Calculated properties

rev-vdW-DF2 gives O3(ads) → O2(ads) + O(ads) on the Rh(211) surface (remark: this method missed its lab check; it probably has a faster way to split; no saddle, as the path falls straight to the products) a maximum energy along the proposed reaction path, relative to the adsorbed reactant of 0.03 eV and a barrier along the proposed path, relative to the gas-phase reactant of -3.02 eV.
r²SCAN+rVV10 gives the reaction RuCp2 → C10H9Ru* + H* (by C-H scission; RuCp2 = bis(cyclopentadienyl)ruthenium) at a full inhibitor layer of bis(dimethylamino)dimethylsilane (bound by SiMe2(NMe2)2 → SiC6H17N2* + ½ H2; 1.9 per nm²), less one molecule per cell, on clean (0001) surface of ruthenium (1.57 nm² surface unit cell) (remark: not checked against measurements; the top may be a constrained point on the way into the layer) a transition-state energy relative to the separated reactants of -0.65 eV and an ETS(inhibited) − ETS(uninhibited), each at its best site of 1.42 eV.
transition-state theory on r²SCAN+rVV10 predicts that the reaction C6H11O* + H2 → C6H12O + H* at a full inhibitor layer of 3-hexyne (bound by hexyne + H* → C6H11*; 2.7 per nm²) on amorphous TiO2 with 4.1 OH per 100 Å² of surface (1.46 nm² periodic slab, gas held at 10 Pa) (remark: this method missed its lab check on layers' densities and losses; one patch of a glass that a learned potential made; the loss may only thin the layer) has a base-10 logarithm of the per-site net rate in s⁻¹ at 150 °C, assuming no competing reactions of -18.0, a base-10 logarithm of the per-site net rate in s⁻¹ at 250 °C, assuming no competing reactions of -13.1, a base-10 logarithm of the per-site net rate in s⁻¹ at 350 °C, assuming no competing reactions of -10.1 and a base-10 logarithm of the per-site net rate in s⁻¹ at 450 °C, assuming no competing reactions of -8.1.
r2SCAN predicts that an extra Ba atom in amorphous Si3N4 (charge 0, mean over cells) (remark: a learned potential made the glass) has a q_Bader(Ba) at the migration saddle of 1.38 e, a total spin magnetic moment at the top of the migration barrier of 0 Bohr magnetons, a distance between Ba and the closest neighboring atom in the activated state of migration of 2.37 Å and a glass strain energy at the top of the migration barrier of 9.27 eV.
r²SCAN-D4//ωB97X-D3(BJ) predicts that the gas-phase dissociative electron attachment e⁻ + ZnMe(CH2Ph) → ZnMe + CH2Ph⁻ (remark: not checked against measurements) has a thermodynamic energy threshold E_thr at 0 K of 1.60 eV.
r2SCAN predicts that Sn on Si's site next to interstitial H in diamond cubic Si in Fd-3m (net spin 0 μB at charge +1 and 1 μB at charge 0, in a metastable form at charge 0) (remark: one charge is never the lowest (negative U); such energies were too low in their lab check) has a vertical photoionisation energy for electron release from charge state 0 of 0.07 eV, a vertical photoluminescence energy for hole capture at charge 0 of 0.70 eV and a vertical photoionization energy for hole emission from charge state +1 of 0.76 eV.
scalar-relativistic Hartree-Fock predicts that an isolated Zn⁰–Xe⁰ atom pair (b = 0 trajectory on the lowest electronic state found, as a function of relative translational energy) (remark: not checked against measurements) has a turning-point distance for a collision energy of 1000 eV of 0.650 Å and a turning-point distance for a collision energy of 3000 eV of 0.4621 Å.
ωB97X-D3(BJ) gives gaseous TiCl(OEt)⁺ (doublet, cation of: chloro(ethoxo)titanium) a zero-point vibrational energy (ZPVE) of 1.963 eV.
r²SCAN+rVV10 predicts that Si-substituted Pca2₁ Hf0.5Zr0.5O2, 6.25% of cation sites ((111) film, -2% biaxial strain, Hf15Zr15Si2O64 SQS cell, homogeneous polarization switching with polar and spacer layers interchanged) (remark: this method missed its lab check; the path passes a structure below both polar states; real films switch at far lower fields) has an intrinsic coercive field from the maximum slope of the switching path, forward of 12.2 MV/cm and an intrinsic coercive field from the maximum slope of the switching path, backward of 10.2 MV/cm.
LAK on r²SCAN geometries gives an O atom (bonded to 2 Ga and 2 Zn at 1.89 to 2.45 Å) in a-GaZnO (Ga:Zn = 1:2) (sample 1, generated by quenching, no defect introduced) (remark: such values missed their lab check; a learned potential made the glass) a ¹⁷O NMR quadrupolar coupling parameter C_Q of 4.10 MHz.
RPBE//rev-vdW-DF2 predicts that dissociation of adsorbed HF into F* and H* on Ir(211) at a F precoverage of 14.6 nm⁻² (1.09 nm² surface supercell) (remark: an adsorbed state may be short-lived; the layer has a lower arrangement that the search missed; the layer rearranges into a higher form than its reference, and a lower one may exist; only an estimate, as no saddle converged) has an Ea from the adsorbed reactant of 2.10 eV.
PBEsol gives randomly distributed Rh vacancies in RhSi in Pnma, orthorhombic (defect-to-lattice-site ratio 3.0:100, corresponding to 6% of the rhodium positions) a N(EF) of 0.32 states/(eV atom).
HSE06 on r²SCAN geometries gives an O atom (bonded to 2 In and 1 Ga; 3.37 Å from the defect) at an O vacancy (charge +2; the missing O was bonded to 4 In; nearest metals In at 2.4 Å, Ga at 2.4 Å, In at 2.6 Å, In at 2.7 Å and In at 2.7 Å) in amorphous indium gallium zinc oxide with an atomic ratio of In:Ga:Zn = 3:1:1 (remark: such values missed their lab check; a learned potential made the glass; the structure isn't a minimum in HSE06) a ¹⁷O NMR quadrupolar coupling parameter C_Q of 3.42 MHz.
HISS gives interstitial H2 in amorphous In-Ga-O (In:Ga = 1:5) (averaged over sites bordering voids, Fermi level at the bottom of the conduction band, H2 gas as reference) (remark: a learned potential made the glass; not checked against measurements) a formation energy E_f of the intact H2 molecule with charge 0 of 0.21 eV.
r2SCAN gives an O atom (bonded to 2 In and 2 Zn; 2.74 Å from the defect) at an O vacancy holding one H (charge -1; as H on metal; the missing O was bonded to 3 In; nearest metals In at 1.9 Å, In at 2.2 Å, In at 2.4 Å, In at 2.5 Å and Ga at 3.6 Å) in amorphous In-Ga-Zn oxide (In:Ga:Zn = 5:1:6) (remark: such values missed their lab check; a learned potential made the glass; it may ionize in a larger cell; metals trap two of the electrons, and in HSE06 such forms are almost never as stable as charge +1; includes a lasting rearrangement of the glass) a ¹⁷O NMR quadrupolar coupling parameter C_Q of 1.13 MHz and a quadrupolar asymmetry of 0.54.
r2SCAN gives an O atom (bonded to 1 Ga and 2 Zn at 1.83 to 1.93 Å) in amorphous indium gallium zinc oxide with an atomic ratio of In:Ga:Zn = 5:1:3 (sample 3, generated by quenching, no defect introduced) (remark: such values missed their lab check; a learned potential made the glass) a ¹⁷O NMR quadrupolar coupling parameter C_Q of 4.35 MHz and a quadrupolar asymmetry of 0.58.
transition-state theory on optB88-vdW//r²SCAN+rVV10 gives WF6 adsorbed on a full inhibitor layer of butanethiol (bound by BuSH → C4H9S* + ½ H2; 5.6 per nm²), less one molecule per cell, on bare TiN(100) (1.78 nm² cell) (remark: not checked against measurements; it binds more strongly between the inhibitors; the reference layer relaxed to a lower form; with estimated vibrations) an Arrhenius activation energy of molecular desorption at 400 °C of 0.54 eV, a log10[k_des,mol (s⁻¹)] at 250 °C of 10.3, a log10[k_des,mol (s⁻¹)] at 400 °C of 11.5 and a log10[k_des,mol (s⁻¹)] at 550 °C of 12.2.
PBE0-D3(BJ)/SMD//B3LYP-D4 with no outer waters gives the aqueous conversion of [Cu(NH2OH)2(H2O)]⁺ (T-shaped, singlet, ligand bound by 2 amine N, protonated at O on N ×2) to [Cu(NH2OH)2]⁺ (linear, singlet, ligand bound by 2 amine N, protonated at O on N ×2) (balanced by liquid water; ligand, in any protonation state: hydroxylamine) (remark: not checked against measurements) a standard Gibbs energy change (ΔG°, 25 °C) of 4.7 kJ/mol.
r²SCAN+rVV10 predicts that polar Pca2₁ ZrO2 containing Ca on 3.12% of cation sites together with compensating O-site vacancies on 1.56% of O sites (film orientation (111), biaxial strain +3%, one Zr31CaO63 SQS, switching path: uniform, via Pbcm, oxygen through the cation planes) (remark: this method missed its lab check; real films switch at far lower fields) has an intrinsic coercive field from the maximum slope of the switching path, forward of 14.8 MV/cm and an intrinsic coercive field from the maximum slope of the switching path, backward of 15.2 MV/cm.
PBE0-D3(BJ) gives gaseous Hf(NMe2)4(PMe3) a dipole moment of 3.73 D, an energy of the highest-lying occupied molecular orbital of -5.14 eV, a calculated HOMO-LUMO separation of 4.77 eV, an E_ZPVE of 1151.7 kJ/mol, a standard molar entropy S°_m(298 K) of 763 J/(mol K) and a harmonic frequency of the strongest IR band of 2949 cm⁻¹.
r2SCAN predicts that an O atom (bonded to 2 In and 2 Ga; 3.69 Å from the defect) at an O vacancy (charge 0; the missing O was bonded to 3 In and 1 Zn; nearest metals In at 1.7 Å, In at 2.1 Å, Zn at 2.3 Å, In at 2.4 Å and Zn at 3.3 Å) in amorphous indium gallium zinc oxide with an atomic ratio of In:Ga:Zn = 4:1:1 (remark: such values missed their lab check; a learned potential made the glass; it may ionize in a larger cell) has a ¹⁷O NMR quadrupolar coupling parameter C_Q of 3.73 MHz and a quadrupolar asymmetry of 0.20.
r²SCAN+rVV10 predicts that F-covered diamond(100) at 4.0 F atoms/nm², starting from the clean (2×1) symmetric-dimer surface (surface unit cell of 1.01 nm²) (remark: from a provisional projection; r2SCAN+rVV10's magnetism here may be an artefact) has a mean ICOHP per F-C bond, added F with 1 C neighbors of -12.45 eV and a ⟨ICOBI⟩(F–C), added F, CN_C = 1 of 0.90.
harmonic transition-state theory on r²SCAN+rVV10//rev-vdW-DF2 predicts that the reaction TiI2* + H* → TiI* + HI* on Si-terminated TiSi(210) (axes b < c < a) (remark: the same calculation in rev-vdW-DF2 missed its lab check on barriers; no saddle, and the path may rise further) has a log10 k_fwd (s⁻¹ per site, unit coverages) at 200 °C of -9.3, a log10 k_fwd (s⁻¹ per site, unit coverages) at 300 °C of -5.3, a log10 k_fwd (s⁻¹ per site, unit coverages) at 400 °C of -2.4 and a log10(k_rev/s⁻¹) at 300 °C, per site at unit coverages of 11.9.
binary-encounter-Bethe (BEB) theory on Hartree-Fock orbitals with an ωB97M-V threshold gives gaseous SrMe (name: methylstrontium) (remark: not checked against measurements) a total ionisation cross section σ_ion for 50 eV electrons of 9.71 Å², a total ionisation cross section σ_ion for 70 eV electrons of 9.05 Å², a total ionisation cross section σ_ion for 100 eV electrons of 7.98 Å², a total ionisation cross section σ_ion for 200 eV electrons of 5.57 Å², a total ionisation cross section σ_ion for 500 eV electrons of 2.98 Å² and a total ionisation cross section σ_ion for 1000 eV electrons of 1.74 Å².
rev-vdW-DF2 gives the reaction 2 MoOCl3(g) + Si2H6(g) → Mo(s) + MoO2Cl2(g) + 2 SiCl2(g) + 3 H2(g) (remark: this method missed its lab check, putting depositions too far uphill) a ΔE_rxn (electronic) of -0.17 eV, a reaction free energy ΔG(T = 200 °C, pi = 1 bar for each gas) of -1.84 eV, a reaction free energy ΔG(T = 300 °C, pi = 1 bar for each gas) of -2.15 eV and a reaction free energy ΔG(T = 400 °C, pi = 1 bar for each gas) of -2.46 eV.
r²SCAN-D4//ωB97X-D3(BJ) predicts that the gas-phase conversion of MoOCl4 to MoO(OOH)Cl3 via protonolysis by H2O2 with release of HCl (remark: the same calculation in ωB97M-V missed its lab check on activation energies) has an enthalpy of activation at 298 K (singlet pathway, from separated reactants) of 2.6 kJ/mol.
r²SCAN + transition-state theory with a kT/h prefactor predicts that a near-interface Si dangling bond with two Si and one O back-bonds at SiO2 on Si-strained Si0.75Ge0.25(001) (0.7 Å into the Si0.75Ge0.25 from interface 2, total charge -1, reaction: Si-H → H in one of that atom's back bonds) (remark: one path at one site in one model; a carrier stays in the bands, so the reacting atoms have another charge; the same calculation in HSE06 missed its lab check) has a lg(kf/s⁻¹), ZPE-corrected, at 125 °C of -9.9 and a lg(kf/s⁻¹), ZPE-corrected, at 400 °C of -0.4.
LC-ωPBE-D3(BJ)/SMD//B3LYP-D4 predicts that the Si–Si bond-breaking reaction of F⁻ with SiH2(OH)-Si(SiH3)(GeH3)2, a cluster model for SiGe, in water (with 3 extra explicit water molecules and 1 M etchant, via an associative route) (remark: this method missed its lab check) has a relative Gibbs energy of the pre-reactive complex (25 °C, separated reactants as zero) of 25.9 kJ/mol, a free energy of the Si–F bond-forming transition state TS1 relative to the isolated reactants at 25 °C of 54.7 kJ/mol, a free energy of intermediate 1 (adduct) at 25 °C with respect to the separated reactants of 38.2 kJ/mol, a free energy of the Si–Si cleavage transition state TS2 at 25 °C relative to the reactants at infinite separation of 72.8 kJ/mol, a G_rel of intermediate 2 after bond scission and attachment of a new group to the center (25 °C, reference: separated reactants) of 48.0 kJ/mol and a free energy of the third activated complex (H transfer) relative to the sum of the individual reactant free energies at 25 °C of 47.8 kJ/mol.
ωB97X-D3(BJ) predicts that the reactant complex of the gas-phase reaction MoO2Br2 + Si(OH)2(OSiH3)2 → MoO2(OSi(OH)(OSiH3)2)Br + HBr (singlet; second reactant: a molecular model of a geminal silanol; surface modeled: silica) has a Mo-Br bond length (bond that breaks during the reaction) of 2.44 Å, a Mayer bond order of the Mo–Br bond broken in the reaction of 0.96, a H-O bond length (bond that breaks during the reaction) of 0.97 Å, a Mayer bond order of the H–O bond broken in the reaction of 0.90, a molybdenum–oxygen distance for the bond that the reaction forms of 2.44 Å and a Mo–O Mayer BO (bond made in the reaction) of 0.22.
r²SCAN+rVV10 predicts that polar Pca2₁ Hf0.5Zr0.5O2 containing Cd on 9.38% of cation sites together with compensating O-site vacancies on 4.69% of O sites (σ = 0, Zr15Hf14Cd3O61 SQS (one configuration), monodomain, direction 1 = longest axis, direction 3 = +P defined from the fluorite structure) (remark: not checked against measurements; the polar phase is strongly distorted; a more distorted form of the stress-free polar phase is lower) has an elastic constant C44 of 57 GPa, an elastic constant C55 of 49 GPa and an elastic constant C66 of 70 GPa.
PBE0-D3(BJ)//ωB97X-D3(BJ) gives the reaction of MoOCl3 with SiH4 to form MoO(SiH3)Cl2 and HCl in the gas phase (remark: not checked against measurements) a ΔH of reaction at 298 K of 54.9 kJ/mol.
rev-vdW-DF2 gives the reaction CH2N* → CH2* + N* on Si-terminated Mo3Si(110) a carbon-nitrogen distance in the activated complex (bond being broken) of 1.97 Å, an imaginary frequency of the transition state (magnitude, rigid slab) of 550 cm⁻¹, a q_Bader(ads) at the TS of -1.98 e and a ZPE(TS) − ZPE(reactant state) of -0.11 eV.